HSE06 gives Br2I2OW (space group P1) a calculated VBM–CBM gap of 0.9 eV. HSE06 predicts that the Ba-Zn-Cd compound BaZnCd6 (space group P4/mmm) (+1% biaxial strain in the (110) plane) has a calculated VBM–CBM gap of 0.0 eV. PBEsol predicts that MgPb3Se2Te2 (space group Cmmm) has a calculated VBM–CBM gap of 0.2 eV. HSE06 predicts that CsRb2MnO4 (cesium rubidium manganese oxide) (space group I-4) has a calculated VBM–CBM gap of 3.5 eV. AM05+SOC predicts that the Co-V-Al compound CoVAl (space group I4mm) has a calculated VBM–CBM gap of 0.0 eV. PBEsol gives the Zr-Fe-In-Ga compound Zr8Fe2InGa5 (space group I4/mmm) a calculated VBM–CBM gap of 0.0 eV. HSE06 predicts that the Nb-Ta-Mo compound NbTa5Mo6 (space group Immm) (on the lattice of NbW5Mo6) has a calculated VBM–CBM gap of 0.0 eV. HSE06+D3 gives C6H10N2O4 (space group Ibam) (at 4 GPa) a calculated VBM–CBM gap of 2.3 eV. PBEsol predicts that Ge7S5Se2 (space group R-3m) has a calculated VBM–CBM gap of 0.0 eV. OFR2 predicts that InAl2C (indium aluminum carbide) (space group P63/mmc) (at 6 GPa) has a calculated VBM–CBM gap of 0.0 eV. r2SCAN predicts that the V-Au compound VAu2 (space group Cmcm) (-3% uniaxial strain along [100]) has a calculated VBM–CBM gap of 0.0 eV. HSE06@PBE gives MgZn7O8 (space group Cm) (-1.6% biaxial strain in the (100) plane) a calculated VBM–CBM gap of 2.8 eV. rVV10 predicts that C3Ge2Sn3 (space group Pm) (+1.5% uniaxial strain along [100]) has a calculated VBM–CBM gap of 0.0 eV. HSE06 gives Cd2LaRh (space group Cmcm) a calculated VBM–CBM gap of 0.0 eV. Measurements on unstrained TiS2 (C6 (CdI2 type), P-3m1) find an optical gap of 0.7 eV (298 K, near-stoichiometric, slightly Ti-rich). r2SCAN gives 1T-titanium disulfide (+1.5% shear strain between [1-100] and [11-20]) (remark: doubtful: the gap is so narrow that the bands may be crossed or inverted) a calculated VBM–CBM gap of 0.0 eV. HSE06 gives the Ga-Mg-Bi compound Ga2Mg5Bi (space group I4/mmm) (-0.8% biaxial strain in the (001) plane) a calculated VBM–CBM gap of 0.0 eV. EV93 predicts that C12H16Cl4N2O6Pt (space group P-1) has a calculated VBM–CBM gap of 1.2 eV. HSE12 predicts that the V-Pb compound VPb2 (space group P6222) (remark: not the ground state) has a calculated VBM–CBM gap of 0.0 eV. r²SCAN-L predicts that SrScAg2Ga2 (space group P-3m1) (+1.5% uniaxial strain along [0001]) has a calculated VBM–CBM gap of 0.0 eV. HSE06 predicts that GePbTe6 (space group P4/mmm) has a calculated VBM–CBM gap of 0.0 eV. vdW-DF2 predicts that the Nb-Ir-Ga-Bi compound Nb2Ir2GaBi (space group I-42d) has a calculated VBM–CBM gap of 0.4 eV. HISS gives LiSc2BiO6 (lithium scandium bismuth oxide) (space group R3) (-1.5% biaxial strain in the (0001) plane) a calculated VBM–CBM gap of 4.8 eV. TASK predicts that B3CFeMn3 (space group Pm) (+0.8% biaxial strain in the (001) plane) has a calculated VBM–CBM gap of 0.0 eV. PBEsol predicts that LaYTa2O8 (lanthanum yttrium tantalum oxide) (space group C2) (+2% biaxial strain in the (001) plane, other dimensions held) has a calculated VBM–CBM gap of 3.9 eV.